DFT results

At the GAM level, tetragonal barium peroxide (uniaxial strain ε = -1% along [100]) shows an energy relative to the unstrained structure of 0.638 meV atom⁻¹ and a tension-positive uniaxial stress of -1.005 GPa.